Ti₃Al₂O (P4₁32) by DFT (r2SCAN) -> formation energy of the most stable exchange antisite pair 2.80 eV